* As1 Hf2 Zr2 (P-3m1): r2SCAN average volume per atom 22.3 A^3/atom
* Mg2 Pb2 S5 Sn1 (R3m), under 4 GPa: HSE06 theoretical E_gap 0.48 eV
* Mg3Cd2ZnS6 (P-4m2): PBEsol average volume per atom 22.6 A^3/atom
* Li1 O8 (Cm), [010]–[100] shear strain: +1.5%: PBEsol (remark: without LO-TO splitting) highest phonon wavenumber at q = 0 (without LO–TO splitting) 1509 1/cm
* Mg1 Mn1 Pt2 Sr1 (I-4m2): PBEsol (remark: not the ground state) bulk modulus K 87 GPa
* Al2 Mg2 S2 Se3 (P-3m1): r²SCAN+D3(BJ) average volume per atom 21.8 A^3/atom
* Ca1 F6 Na1 Y1 (P3): PET-MAD-S 1.6 (machine-learned potential) Voigt–Reuss–Hill shear modulus 48.96 GPa, Hill-averaged Young's modulus 123.9 GPa, C11 145.6 GPa, C12 52.81 GPa, C13 59.56 GPa, C33 158.8 GPa
* Al3 As2 In4 Sb5 (R3m), under uniaxial strain of +1% in the [0001] direction: MACE-MPA-0 (machine-learned potential) lowest optical phonon frequency at Γ (imaginary shown as negative) 21.83 1/cm